Calculated properties

formula, space group, theory, calculated widest gap in the density of states around E_F [eV], calculated HOMO-LUMO energy gap ΔE_HL [eV]
FePCl, Pmn21, RPBE, 0.658, 0.658